{"compound": "Pd_Ti in TiSi(210) (Si/Ti-terminated, site depth 0.4 Å)", "system": "axes b < c < a", "method": "rev-vdW-DF2", "height h of Pd above the top atoms of the bare surface [Å]": -0.55, "off-centre displacement of the palladium atom [Å]": 0.14, "nearest-neighbor Pd–Si distance [Å]": 2.39, "nearest-neighbor Pd–Ti distance [Å]": 2.96, "net Bader charge of Pd [e]": -0.68, "largest host-lattice atomic displacement u_max [Å]": 0.08}
{"compound": "substitutional Pd at the Zr site 4.6 Å below the Si-terminated ZrSi2(021) surface", "system": "axes c < a < b", "method": "rev-vdW-DF2", "height h of Pd above the top atoms of the bare surface [Å]": -3.96, "off-centre displacement of the palladium atom [Å]": 0.79, "nearest-neighbor Pd–Si distance [Å]": 2.45, "net Bader charge of Pd [e]": -0.68, "largest host-lattice atomic displacement u_max [Å]": 0.31}